{"compound": "an O vacancy with added 2 F near the interface of amorphous SiO2 on amorphous InGaZnO4", "system": "0.3 Å into the amorphous SiO2 from interface 1", "method": "HISS", "remark": "one site in one model; involves a charge at which the stack's own anions bond to each other; the same calculation in HSE06 missed its lab check", "thermodynamic transition level ε(+2/+1) relative to the valence band maximum of amorphous InGaZnO4 [eV]": 0.40}